DFT results

amorphous Ga-Zn-O with Ga:Zn = 1:1, Ga atom (neighbours O at 1.82, 1.93 and 1.94 Å; H at 1.54 Å; nearest metal Zn at 3.09 Å; 1.54 Å from the defect) at an O vacancy holding one H (charge +1; as H on metal; the missing O was bonded to 2 Ga and 1 Zn; nearest metals Ga at 1.8 Å, Ga at 2.7 Å, Zn at 3.0 Å, Zn at 3.5 Å and Ga at 3.6 Å); LAK on r²SCAN geometries (remark: such values missed their lab check; a learned potential made the glass); ⁷¹Ga QCC (C_Q): -30.5 MHz; electric field gradient asymmetry parameter: 0.30
amorphous In-Ga oxide (In:Ga = 1:1), Ga atom (neighbours O at 1.83, 1.87, 1.87 and 2.29 Å; H at 1.73 Å; nearest metal Ga at 3.09 Å; 1.73 Å from the defect) at an O vacancy holding two H (charge +2; as one H on metal and a hydroxyl; the missing O was bonded to 3 Ga; nearest metals Ga at 1.9 Å, Ga at 2.0 Å, Ga at 2.4 Å, In at 3.3 Å and Ga at 3.3 Å); HSE06 on r²SCAN geometries (remark: such values missed their lab check; a learned potential made the glass); ⁷¹Ga QCC (C_Q): 10.0 MHz; electric field gradient asymmetry parameter: 0.58
amorphous Ga2O3, Ga atom (bonded to 4 O; 2.88 Å from the defect) at interstitial H (charge -1; as a hydroxyl; nearest metals Ga at 2.4 Å, Ga at 2.4 Å, Ga at 2.9 Å, Ga at 3.3 Å and Ga at 3.4 Å); HSE06 on r²SCAN geometries (remark: such values missed their lab check; a learned potential made the glass; metals trap two of the electrons; includes a lasting rearrangement of the glass); ⁷¹Ga QCC (C_Q): 14.3 MHz
amorphous In-Ga-O with In:Ga = 1:2, Ga atom (bonded to 4 O; 3.62 Å from the defect) at an O vacancy holding two H (charge 0; as two H on metals; the missing O was bonded to 2 Ga; nearest metals Ga at 1.7 Å, Ga at 1.9 Å, Ga at 2.6 Å, In at 3.4 Å and In at 3.5 Å); HSE06 on r²SCAN geometries (remark: such values missed their lab check; a learned potential made the glass; includes a lasting rearrangement of the glass); ⁷¹Ga QCC (C_Q): 20.3 MHz
amorphous In-Ga-Zn oxide (In:Ga:Zn = 1:3:6), Ga atom (neighbours O at 1.82, 1.82 and 1.88 Å; H at 1.62 Å; nearest metal Zn at 2.85 Å; 1.62 Å from the defect) at an O vacancy holding one H (charge +1; as H on metal; the missing O was bonded to 1 Ga and 3 Zn; nearest metals Ga at 1.7 Å, Zn at 2.0 Å, Zn at 2.1 Å, Zn at 2.6 Å and Zn at 3.4 Å); LAK on r²SCAN geometries (remark: such values missed their lab check; a learned potential made the glass); ⁷¹Ga QCC (C_Q): 10.1 MHz; electric field gradient asymmetry parameter: 0.25
amorphous Ga-Zn-O with Ga:Zn = 2:1, Ga atom (bonded to 4 O at 1.80 to 1.92 Å), melt-quench model no. 8, without defects; r²SCAN (remark: such values missed their lab check; a learned potential made the glass); ⁷¹Ga QCC (C_Q): 29.5 MHz; electric field gradient asymmetry parameter: 0.58
amorphous In-Ga-Zn oxide (In:Ga:Zn = 1:4:1), Ga atom (with a share of the trapped electrons; neighbours O at 1.85, 1.87 and 1.92 Å; nearest metal In at 2.67 Å; 1.46 Å from the defect) at an O vacancy holding one H (charge -1; as H on metal; the missing O was bonded to 1 In, 1 Ga and 1 Zn; nearest metals Ga at 1.5 Å, In at 1.8 Å, Zn at 2.3 Å, In at 3.4 Å and Ga at 3.6 Å); r²SCAN (remark: such values missed their lab check; a learned potential made the glass; metals trap two of the electrons, and in HSE06 such forms are almost never as stable as charge +1); ⁷¹Ga QCC (C_Q): 13.2 MHz; electric field gradient asymmetry parameter: 0.43
amorphous In-Ga-Zn oxide (In:Ga:Zn = 2:3:1), Ga atom (bonded to 4 O; 3.22 Å from the defect) at an O vacancy holding one H (charge +1; as H on metal; the missing O was bonded to 2 Ga and 1 Zn; nearest metals Ga at 1.7 Å, Zn at 2.2 Å, Ga at 2.2 Å, Zn at 2.8 Å and Ga at 3.2 Å); r²SCAN (remark: such values missed their lab check; a learned potential made the glass; includes a lasting rearrangement of the glass); ⁷¹Ga QCC (C_Q): 14.9 MHz; electric field gradient asymmetry parameter: 0.76
amorphous Ga-Zn oxide (Ga:Zn = 5:1), Ga atom (bonded to 4 O; 2.98 Å from the defect) at interstitial H (charge -1; as H on metal; nearest metals Zn at 1.6 Å, Ga at 1.7 Å, Ga at 3.0 Å, Ga at 3.1 Å and Ga at 3.6 Å); LAK on r²SCAN geometries (remark: such values missed their lab check; a learned potential made the glass; usually not the lowest form at this charge; the sign means little, as η is near 1); ⁷¹Ga QCC (C_Q): -19.0 MHz
amorphous In-Ga-O with In:Ga = 1:5, Ga atom (bonded to 5 O; 3.07 Å from the defect) at interstitial H (charge -1; as a hydroxyl; nearest metals Ga at 2.2 Å, In at 2.6 Å, Ga at 2.8 Å, Ga at 2.8 Å and Ga at 3.1 Å); HSE06 on r²SCAN geometries (remark: such values missed their lab check; a learned potential made the glass; metals trap two of the electrons, and in HSE06 such forms are almost never as stable as charge +1; includes a lasting rearrangement of the glass); ⁷¹Ga QCC (C_Q): 14.7 MHz
a-In–Ga–Zn–O with cation ratio In:Ga:Zn = 4:1:1, Ga atom (bonded to 4 O; 3.93 Å from the defect) at an O vacancy (charge +2; the missing O was bonded to 4 In; nearest metals In at 2.2 Å, In at 2.4 Å, In at 2.5 Å, In at 2.7 Å and In at 3.6 Å); r²SCAN (remark: such values missed their lab check; a learned potential made the glass; the sign means little, as η is near 1); ⁷¹Ga QCC (C_Q): -8.3 MHz; electric field gradient asymmetry parameter: 0.91
amorphous In-Ga-Zn oxide (In:Ga:Zn = 2:1:2), Ga atom (bonded to 5 O; to 4 O without the defect; 3.01 Å from the defect) at an O vacancy (charge +2; the missing O was bonded to 2 In, 1 Ga and 1 Zn; nearest metals Ga at 2.1 Å, Zn at 2.4 Å, In at 2.4 Å, In at 2.7 Å and Ga at 3.0 Å); LAK on r²SCAN geometries (remark: such values missed their lab check; a learned potential made the glass; includes a lasting rearrangement of the glass); ⁷¹Ga QCC (C_Q): -13.4 MHz
a-In–Ga–Zn–O with cation ratio In:Ga:Zn = 3:2:1, Ga atom (bonded to 5 O; to 6 O without the defect; 2.39 Å from the defect) at an O vacancy with one H 2.3 Å away (charge -1; as H on metal; the missing O was bonded to 2 In and 2 Ga; the metals nearest to the vacant site are In at 1.8 Å, Ga at 2.2 Å, In at 2.4 Å, Ga at 2.4 Å and In at 2.8 Å); LAK on r²SCAN geometries (remark: such values missed their lab check; a learned potential made the glass; metals trap two of the electrons, and in HSE06 such forms are almost never as stable as charge +1); ⁷¹Ga QCC (C_Q): -7.1 MHz
amorphous Ga-Zn-O with Ga:Zn = 1:2, Ga atom (bonded to 4 O at 1.81 to 1.88 Å) (the higher in coupling of 2 such), melt-quench model no. 6, without defects; HSE06 on r²SCAN geometries (remark: such values missed their lab check; a learned potential made the glass); ⁷¹Ga QCC (C_Q): 15.5 MHz
amorphous In-Ga-Zn oxide (In:Ga:Zn = 1:3:2), Ga atom (bonded to 4 O; to 5 O without the defect; 3.44 Å from the defect) at an O vacancy holding one H (charge -1; as H on metal; the missing O was bonded to 2 Ga and 1 Zn; nearest metals Ga at 1.5 Å, Ga at 1.6 Å, Zn at 2.0 Å, Ga at 3.5 Å and Zn at 3.5 Å); r²SCAN (remark: such values missed their lab check; a learned potential made the glass; metals trap two of the electrons, and in HSE06 such forms are almost never as stable as charge +1; the sign means little, as η is near 1); ⁷¹Ga QCC (C_Q): -19.7 MHz; electric field gradient asymmetry parameter: 0.97
glassy InGaZnO₄, Ga atom (bonded to 5 O; to 4 O without the defect; 3.48 Å from the defect) at interstitial H (charge -1; as H on metal; nearest metals Zn at 1.6 Å, In at 1.9 Å, Zn at 2.5 Å, Ga at 3.5 Å and Ga at 3.5 Å); HSE06 on r²SCAN geometries (remark: such values missed their lab check; a learned potential made the glass; usually not the lowest form at this charge); ⁷¹Ga QCC (C_Q): -13.0 MHz